First-principles data

* ordered In0.25Ga0.75P (Pm): DFT-LDA volume 21.1 Å³ per atom